Formula; Symmetry; System; Method; Remark; Result
RuFeLaGe2; I-4m2; neutral C at an interstitial site (C_i), 25 atoms per supercell; r2SCAN meta-GGA; -; largest host-atom relaxation distance 0.510 Å
RhCs4O4(010) surface; C2/m; slab thickness = 9.9 Å; r2SCAN+D3(BJ)-ATM; -; CBM depth below vacuum 2.86 eV
RhAu4; I4/m; -; HSE06 hybrid DFT; doubtful: it includes the strain energy of another functional's geometry; formation energy per atom 0.11 eV atom⁻¹
Zn5Pd2Ir(100) surface; I4/mmm; slab thickness = 7.8 Å; r2SCAN meta-GGA; -; "average nearest-neighbor distance 2.560 Å; extent of the slab's atomic coordinates along the surface normal 6.039 Å; shortest interatomic distance 2.482 Å"